Computed values

monoclinic ZrO2 (space group No. 14), complex of a scandium atom occupying a zirconium lattice site and a titanium atom occupying a zirconium lattice site, charge 0, spin 1/2, about C1 symmetry, nucleus: Zr with 7 O at 2.06 to 2.26 Å, 2.26 Å from the atom with the most spin by PBEsol on HSE06 geometries (remark: a lower, rearranged state exists) -> quadrupole coupling eQVzz/h of ⁹¹Zr -31.2 MHz, net spin on the atom (in its Voronoi cell) -0.010 electrons
ordered Hf0.5Zr0.5O2 (space group No. 7), complex of a gallium atom occupying a hafnium lattice site and a tungsten atom occupying a hafnium lattice site, polar orthorhombic phase, Hf and Zr in alternate (001) planes, charge 0, spin 1/2, about C1 symmetry, nucleus: Zr with 7 O at 2.06 to 2.27 Å, 3.39 Å from the atom with the most spin by DD-PBE0 on HSE06 geometries (remark: not checked against measurements) -> quadrupole coupling eQVzz/h of ⁹¹Zr 30.8 MHz